Computed values

HSE06 predicts that a complex of a C dopant on a Si site and a F dopant on an O site in α-quartz silica [P3₂21] (charge 0, spin 1/2, about C1 symmetry, nucleus: C with 3 O at 1.34 to 1.37 Å, part of the defect and with the most spin) has a ¹³C hyperfine A-tensor eigenvalue closest to zero of 391 MHz, an intermediate-magnitude principal value of the ¹³C hyperfine tensor of 392 MHz, a principal ¹³C hyperfine coupling constant of largest magnitude of 604 MHz and a core-polarization contribution to the ¹³C isotropic hyperfine coupling constant of -71.8 MHz.